Compound  Case  Functional  Remark  ⁶⁹Ga isotropic hyperfine coupling [MHz]  Dipolar hyperfine coupling T(⁶⁹Ga) (A∥ = A_iso + 2T) [MHz]
wurtzite gallium nitride  Sc–Fe defect pair (Sc_Ga–Fe_Ga), charge 0, spin 5/2, about C1 symmetry, nucleus: Ga with 4 N at 1.93 to 1.96 Å, 3.24 Å from the atom with the most spin  DD-PBE0 on HSE06 geometries  the isotropic part lacks core polarization  8.38  1.03